Simulation summary

compound & symmetry & functional & result \\
\hline
Sr2ZnSnSe5 & Cmc21 & r2SCAN+rVV10 & energy spacing of the two uppermost valence bands 0.11 eV \\
triclinic BaFeH2P3O11 & P1, No. 1 & r2SCAN+U & E_form -2.37 eV per atom \\
tetragonal Mn2HfGe4O12 & P4/nbm, No. 125 & r2SCAN+U & main component Vzz of the EFG tensor at Mn 7.49 ×10²¹ V/m²; EFG asymmetry parameter η at the Mn site 0.44; magnitude of CQ(Mn) 59.8 MHz; highest nuclear quadrupole resonance frequency of manganese 17.3 MHz; main component Vzz of the EFG tensor at Hf 16.1 ×10²¹ V/m²; EFG asymmetry parameter η at the Hf site 0.00 \\
sigma-Nb2Pt & - & r2SCAN & intraband plasma frequency 2.50 eV; root mean square (RMS) electron velocity on the Fermi surface 2.06 ×10⁵ m/s; interconnect figure of merit ρλ 19.0 ×10⁻¹⁶ Ω m²; lowest free-carrier plasma energy 2.02 eV; largest intraband plasma frequency 3.26 eV; product of resistivity and electron mean free path along the most favourable axis 12.7 ×10⁻¹⁶ Ω m² \\
RaSrO2 & R-3m & r2SCAN & energy spacing of the two uppermost valence bands 0.03 eV \\
cubic V6IrSi & Pm-3, No. 200 & r2SCAN & NN V–V separation 2.35 Å; first-neighbor distance r(V–Ir) 2.64 Å; first-neighbor distance r(V–Si) 2.64 Å \\
orthorhombic Ti4AlN2 & Cmcm, No. 63 & r2SCAN & first-neighbor distance r(Ti–N) 2.07 Å; first-neighbor distance r(Ti–Al) 2.59 Å \\
cubic KSrFeAmO6 & F-43m, No. 216 & r2SCAN+U & net spin moment 0.80 μB per atom \\